Formula & Symmetry & System & Functional & Remark & Defect formation enthalpy ΔH$_f$ [eV] \\
\hline
Cd4ZnSeTe4 & Cm & neutral Te vacancy (site 2 of 4), 30-atom cell, from the pure elements & r²SCAN & - & 2.84 \\
Al$_2$O$_3$ & #6 & neutral O vacancy defect (Vac$_{O}$) (site 3 of 9), supercell of 30 atoms, under aluminum-rich conditions & PET-OMat-S (machine-learned potential) & - & 1.49 \\
In$_3$Ga$_3$Se$_8$ & #166 & neutral Ga antisite on the Se site (Ga$_{Se}$) (next to 1 Ga and 3 In), supercell size: 28 atoms, reference: pure elements & AM05 & doubtful: it includes the strain energy of another functional's geometry & 1.55 \\
RhPtNiAl$_3$ & #99 & neutral N in an interstitial position (N$_{i}$), supercell size: 24 atoms, reference: pure elements & r2SCAN+SOC & - & 1.08 \\
Ba$_4$IrCuZn$_2$ & #187 & neutral Ba vacancy defect (Vac$_{Ba}$) (next to 3 Ir and 3 Zn), supercell size: 32 atoms, reference: pure elements & PET-OMat-S (machine-learned potential) & - & 1.82 \\
Ca$_2$MnSbO$_6$ & #12 & neutral Mn antisite on the Ca site (Mn$_{Ca}$), supercell size: 40 atoms, reference: pure elements & r2SCAN+rVV10 & not the ground state & 3.57 \\
Ag$_2$Cu & #123 & neutral He in an interstitial position (He$_{i}$), supercell of 24 atoms, under silver-rich conditions & r2SCAN+D3(BJ) & - & 3.08 \\
Ge5Si3C6 & P1 & neutral Si-on-C antisite (site 4 of 6), 28-atom cell, from the pure elements & MACE-MPA-0 (machine-learned potential) & - & 0.68 \\
Sc4In3AlN8 & Pm & neutral N vacancy (next to 1 Al and 5 Sc), 32-atom cell, from the pure elements & r2SCAN+SOC & doubtful: it includes the strain energy of another functional's geometry & 4.50 \\
TaMoS$_3$Se & #156 & neutral Mo antisite on the S site (Mo$_{S}$) (site 3 of 6), supercell size: 36 atoms, reference: pure elements & r2SCAN-L & doubtful: it includes the strain energy of another functional's geometry & 3.96 \\
Ba3Mg2In7 & C2/m & neutral In vacancy (7-fold site), 36-atom cell, from the pure elements & vdW-DF & doubtful: it includes the strain energy of another functional's geometry & 0.60 \\
Ga$_2$AlP$_3$ & #9 & neutral Al antisite on the Ga site (Al$_{Ga}$) (site 1 of 2), supercell size: 48 atoms, reference: pure elements & LDA & doubtful: it includes the strain energy of another functional's geometry & -0.45 \\